{"compound": "orthorhombic ScPdPt", "space_group": "Cmcm, orthorhombic", "method": "DFT (r2SCAN)", "interband contribution to ε2 at 3 eV": 14, "interband contribution to ε2 at 5 eV": 8.2}
{"compound": "Mg2Pd6BAs", "space_group": "P-1", "method": "DFT (r2SCAN)", "interband contribution to ε2 at 3 eV": 11, "interband contribution to ε2 at 5 eV": 5.3}